According to r²SCAN, orthorhombic NaGd2Te3(103) surface [No. 71] has a surface energy per unit area of 0.36 J/m².